DFT results

WAl₂ (space group Cmcm, #63) (at 1.5 GPa) was studied in r2SCAN, where its mean atomic volume equals 14.9 Å³ per atom.
NaICl2 (space group P63/mmc) was studied in r2SCAN, where its mean atomic volume equals 32.1 Å³ per atom.